- chromium titanium zirconium nitride CrTi5ZrN7 in No. 160: DFT (LDA) (remark: doubtful: it includes the strain energy of another functional's geometry) formation energy -2.19 eV/atom
- lanthanum palladium antimonide LaPdSb2 in No. 129: hybrid DFT (HSE06) formation energy -1.07 eV/atom